Computed values

Formula & Symmetry & Case & Method & Remark & Result \\
\hline
α-cristobalite SiO₂ (101) with silanol number αOH = 4.9 nm⁻² (single silanols) & - & C atom (bonded to H, 2 C and La; one of 12 alike) of intact adsorbed La(iPrCp)3, adsorbed at an areal density of 0.61/nm² & HSE06 ΔSCF on r²SCAN+rVV10 geometries & its lab check passed, but had no case like this; less sure, as electrons probably drifted into a level that the hole pulls down & core-level C 1s binding energy (from the vacuum level of the adsorbate-free surface, calibrated to one measured line) 288.82 eV \\
reduced-density amorphous InGaZnO₄ (ρ = 5.24 g cm⁻³) & - & In atom (bonded to 5 O; 3.68 Å from the defect) at an O vacancy (charge 0; the missing O was bonded to 1 Ga and 2 Zn; nearest metals Ga at 1.6 Å, Zn at 1.7 Å, Zn at 2.1 Å, Zn at 2.9 Å and Ga at 3.0 Å) & HSE06 on r²SCAN geometries & such values missed their lab check, which had only other elements; a learned potential made the glass; includes a lasting rearrangement of the glass & quadrupole coupling C_Q of ¹¹⁵In 106 MHz \\
amorphous Si₃N₄ with surface densities of 4.3 NH₂ and 4.3 NH per nm² & - & reaction [C6H4N3]* + HfCp(NMe2)3 → NMe2* + [C6H4N3]Hf(C5H5)(NMe2)2 (HfCp(NMe2)3 = (cyclopentadienyl)tris(dimethylamido)hafnium) at a full inhibitor layer of benzotriazole (bound by benzotriazole + NH2* → C6H4N3* + NH3; 3.4 per nm²), less one molecule per cell,, cell footprint 1.16 nm², gas pressure set to 10 Pa & transition-state theory on HSE06-D3(BJ)//r²SCAN+rVV10 & not checked against measurements; its edge-sharing tetrahedra may be unusually reactive; one patch of a glass that a learned potential made; the slab has a lower form; with estimated vibrations & log10 of the rate constant of the reaction from the adsorbed state in s⁻¹ (250 °C) -15.3 \\
conversion of the ring substituent C(CH₃)₂ to C(CH₂)(CH₃) in adsorbed cyclo[C(C(CH₃)₂)CHCHC(CH₃)CHCH], with release of H* onto Ru(101̄1) & - & - & rev-vdW-DF2 & this method missed its lab check & activation barrier from the adsorbed reactant 0.25 eV \\
the aqueous oxidation of the Si-H bond of Si-H on the dimer of a nine-atom cage cut from Si(100) and capped with H (a cluster model of silicon) by HO2⁻ & - & 3 further explicit waters, etchant at 1 mol/L, multistep oxidation & ωB97M-V/SMD//B3LYP-D4 & this method missed its lab check; probably too high, as this functional overestimates saddles with a long O-O bond & Gibbs energy barrier at 25 °C (largest rise from the reactants or any minimum reached first) 88.0 kJ/mol; log10 of the Eyring rate per bond in s⁻¹ (25 °C, 1 mol/L of etchant) -2.6; log10 of the second-order Eyring rate constant per bond in L mol⁻¹ s⁻¹ (25 °C, dilute limit) -2.6 \\
bond scission in CHNH* yielding HCN* + H* on Si-terminated TiSi(210) (axes chosen so that b < c < a) & - & - & rev-vdW-DF2 & not checked against measurements & reaction energy (each species adsorbed separately) 0.05 eV \\
clean cubic TaN(100) in a distorted geometry & - & C atom (in C4F2; bonded to F and 2 C) of reacted hexafluorobutadiene (split into C4F2 (on N and Ta) and 4 × F (on Ta)), adsorbed at an areal density of 0.65/nm² & r²SCAN+rVV10 & the thin slab distorts; the surface is metastable, as it has a lower form; other products may be lower & bond length C-F 1.34 Å; shortest bond length C-C 1.39 Å; longest bond length C-C 1.42 Å; height above the adsorbate-free surface's top heavy atom 1.8 Å \\
bare Mo(110) surface & - & S atom (bonded to H and C, and to 2 Mo of the surface) of intact adsorbed PhSH, adsorbed at an areal density of 0.89/nm² & PBEsol ΔSCF on r²SCAN+rVV10 geometries & its lab check passed, but had no case like this; at best metastable, as a reacted form is lower & core-level S 2p3/2 binding energy (from the Fermi level, calibrated to one measured line) 164.12 eV \\
gas-phase reaction Ta(NtBu)(NEtMe)3 + NH3 → Ta(NtBu)(NH2)(NEtMe)2 + HNEtMe & - & - & r²SCAN-D4//PBE0-D3(BJ) & not checked against measurements; the barrier from the reactants' complex may be much higher & activation enthalpy at 298 K (one step, from separated reactants) 20.5 kJ/mol \\
a-HfO₂ with an OH site density of 6.7 sites/nm² & - & reaction Hf(NEtMe)4 → HfC12H32N4(H)* (in which the surface's O-H bond parts, with what it took from the surface in brackets; Hf(NEtMe)4 = tetrakis(ethylmethylamido)hafnium) at a full inhibitor layer of acetylacetone (enol) (bound by Hacac + OH* → C5H7O2* + H2O; 3.3 per nm²), surface cell area 1.19 nm² & ωB97M-V//r²SCAN+rVV10 & not checked against measurements; a product has no bond to the surface, and might desorb; one patch of a glass that a learned potential made & reaction energy (from the separated reactants to the adsorbed products) 0.28 eV \\
ruthenium monosilicide & No. 221 & point defect Siᵢ & r2SCAN & not checked against measurements; a lower path may exist & migration volume 0.2 Å³; Vineyard attempt frequency 16 THz; magnitude of the saddle's imaginary frequency 3.8 THz \\
amorphous SiO_x network with stoichiometry x = 1.5 (represented by Si₄₄O₆₆) & - & one H2O molecule, one amorphous cell, at its Si8O6 ring bottleneck, nearest atom 2.11 Å from the center in the gas-free matrix, minimum penetrant–matrix distance H–O 1.64 Å & PBE0-D3(BJ) on r²SCAN+rVV10 geometries & not checked against measurements; the glass is a bond-switching model & barrier to permeation (highest point of the easiest path through the glass, relative to the free gas) 0.50 eV; barrier to diffusion (highest point of the easiest path through the glass, relative to the lowest site) 1.08 eV \\
Al₂O₃ (amorphous) on (001) SnO & - & O atom (bonded to 4 Sn at 2.19 to 2.25 Å; 2.9 Å into the SnO from the interface) in a stack & r²SCAN ΔSCF on HSE06+D3(BJ) geometries & atoms' shifts narrowly missed their lab check; one small model of the interface & core-level O 1s binding-energy shift (relative to the mean line inside the SnO) -0.10 eV \\
[GeF₃(OH)₂]- in aqueous media & - & trigonal-bipyramidal coordination, total spin 0 & B3LYP-D4/C-PCM with no outer waters & - & shortest bond length from Ge to F 1.787 Å; longest bond length from Ge to F 1.856 Å; bond length from Ge to hydroxide 1.793 Å \\
gaseous tetrakis(dimethylamido)molybdenum (Mo(NMe2)4) & - & Mo atom (bonded to 4 N), isolated molecular species & RPBE ΔSCF on r²SCAN+rVV10 geometries & its lab check passed, but lacked some of these elements; less sure for a transition metal in a compound & core-level Mo 3d5/2 binding-energy shift (relative to Mo bonded to 6 C in gaseous hexacarbonylmolybdenum) -1.39 eV \\
pristine W(110) & - & reaction Hf(MeCp)2Me(OMe) → C14H19HfO* + H* (by C-H scission; Hf(MeCp)2Me(OMe) = methoxo(methyl)bis(methylcyclopentadienyl)hafnium) at a full inhibitor layer of 3-hexyne (bound by hexyne → C6H9* + ½ H2; 3.4 per nm²), less one molecule per cell,, cell footprint 1.48 nm², gas pressure set to 10 Pa & transition-state theory on r²SCAN+rVV10 & not checked against measurements; an unconfirmed saddle; assumes that the H is carried off; with estimated vibrations & log10 of the net rate per site in s⁻¹, ignoring competing reactions (150 °C) -3.5; log10 of the net rate per site in s⁻¹, ignoring competing reactions (250 °C) -3.6; log10 of the net rate per site in s⁻¹, ignoring competing reactions (350 °C) -3.7 \\